Calculated properties

Task: estimate the DD-PBE0 on HSE06 geometries result for interstitial H next to interstitial O in diamond cubic Si in Fd-3m (charge 0, spin 1/2, about Cs symmetry, nucleus: Si with 4 Si at 2.34 to 2.36 Å, 5.67 Å from the atom with the most spin) (remark: this charge is never the stable one; probably depends on the cell's size; the isotropic part lacks core polarization).
Answer: isotropic ²⁹Si hyperfine parameter A$_{iso}$ -23.5 MHz and ²⁹Si anisotropic HFCC A$_{aniso}$ (A∥ = A$_{iso}$ + 2A_aniso) -0.40 MHz

Task: estimate the DD-PBE0 on HSE06 geometries result for a complex of the C vacancy and the Si vacancy in 4H-SiC (4H polytype, charge +1, spin 3/2, on the hexagonal site of C and the hexagonal site of Si, about C3v symmetry, nucleus: Si with 4 C at 1.84 to 1.90 Å, 1.84 Å from the atom with the most spin, mean of 6 alike) (remark: a state with opposed spins is lower; not HSE06's ground state; the isotropic part lacks core polarization).
Answer: isotropic ²⁹Si hyperfine parameter A$_{iso}$ 9.95 MHz and ²⁹Si anisotropic HFCC A$_{aniso}$ (A∥ = A$_{iso}$ + 2A_aniso) 0.17 MHz